| Compound | Space group | Method | Result |
|---|---|---|---|
| β-AgI | P63mc | PBEsol, with HSE06's band energies | n-type weighted mobility μ$_n$(m$_d$*/m$_0$)^(3/2) 21 cm² V⁻¹ s⁻¹; hole weighted mobility μ$_w$ (mobility × DOS mass^(3/2)) 28 cm² V⁻¹ s⁻¹; hole mobility perpendicular to the c axis in a tetragonal, trigonal or hexagonal crystal 41 cm² V⁻¹ s⁻¹; μ$_e$ ∥ c in a uniaxial crystal 230 cm² V⁻¹ s⁻¹; ambipolar electron-hole mobility 63 cm² V⁻¹ s⁻¹ |
| α-PbO | P4/nmm | PBEsol, with HSE06's band energies | n-type weighted mobility μ$_n$(m$_d$*/m$_0$)^(3/2) 69 cm² V⁻¹ s⁻¹; hole weighted mobility μ$_w$ (mobility × DOS mass^(3/2)) 86 cm² V⁻¹ s⁻¹; hole mobility perpendicular to the c axis in a tetragonal, trigonal or hexagonal crystal 7 cm² V⁻¹ s⁻¹; μ$_e$ ∥ c in a uniaxial crystal 140 cm² V⁻¹ s⁻¹; ambipolar electron-hole mobility 20 cm² V⁻¹ s⁻¹ |
| β-GaS | - | PBEsol, with HSE06's band energies | n-type weighted mobility μ$_n$(m$_d$*/m$_0$)^(3/2) 180 cm² V⁻¹ s⁻¹; μ$_e$ ∥ c in a uniaxial crystal 19 cm² V⁻¹ s⁻¹; valley factor for n-type carriers 10.5 |
| MgSnN2 | I-42d | PBEsol, with HSE06's band energies | n-type weighted mobility μ$_n$(m$_d$*/m$_0$)^(3/2) 110 cm² V⁻¹ s⁻¹; electron mobility μ$_e$ in the [001] direction 1200 cm² V⁻¹ s⁻¹ |
| CuMg2AlSe4 | I-42m | PBEsol, with HSE06's band energies | n-type weighted mobility μ$_n$(m$_d$*/m$_0$)^(3/2) 43 cm² V⁻¹ s⁻¹; electron mobility μ$_e$ in the [001] direction 550 cm² V⁻¹ s⁻¹ |